DFT results

formula & space group & system & functional & remark & result \\
\hline
ordered Hf0.5Zr0.5O2 & Cmmm & Mg_i, dopant-favourable growth limit, μ_Mg − μ_Mg(elemental) = -0.53 eV & r²SCAN with HSE06 band edges + a polaron self-interaction correction & a lower state may be missing; the host itself is unstable; the chemical potentials are unsure; not checked against measurements & formation energy with Fermi level at valence band top (charge +1) -2.09 eV \\
adsorbate-free Si(001)-(2×1) & - & reaction AsH3(g) → AsH2* + H* (dissociative adsorption; AsH2 goes to the Si atom and H to the Ge atom) at neighbouring atoms of two dimers in one row (bare Si and bare Ge), 2.36 nm² surface cell & transition-state theory on RPBE//r²SCAN+rVV10 & r2SCAN+rVV10 missed its lab check on barriers; a state with two lone dangling bonds may have a lower, spin-polarized form & log10 of the rate of crossing the barrier in s⁻¹ (from the gas at 1 Torr, per free site, 600 °C) 1.7; log10 of the rate of crossing the barrier in s⁻¹ (from the gas at 1 Torr, per free site, 800 °C) 1.9; log10 of the rate of crossing the barrier in s⁻¹ (from the gas at 1 Torr, per free site, 1000 °C) 2.0; log10 of the rate constant of crossing the barrier in s⁻¹ (from the adsorbed state, 400 °C) 9.8; log10 of the rate constant of crossing the barrier in s⁻¹ (from the adsorbed state, 600 °C) 10.4; log10 of the rate constant of crossing the barrier in s⁻¹ (from the adsorbed state, 800 °C) 10.8 \\